Simulation summary

Formula	System	Method	Remark	Result
the reaction RuCl2(CO)3* → RuCl2(CO)2* + CO* on Ru(0001) precovered with 15.7 Zn per nm²	1.02 nm² cell	harmonic transition-state theory on optB88-vdW//rev-vdW-DF2	the same calculation in rev-vdW-DF2 missed its lab check on clean surfaces' barriers; may be too fast, as any rise to the separated fragments isn't counted	log10 of the probability of reaction per surface impingement from the gas at 300 °C 0.0
the reaction N2H4* → 2 NH2* on Mo(321) precovered with 9.0 CO per nm²	1.11 nm² cell	harmonic transition-state theory on rev-vdW-DF2	this method missed its lab check on clean surfaces' barriers; the layer has a lower arrangement that the search missed; counts from the reactant's rearranged layer; the search may have missed a lower arrangement of the layer; any barrier to entering the layer is left out	log10 of the reactive sticking coefficient at 300 °C, neglecting site blocking by the layer 0.0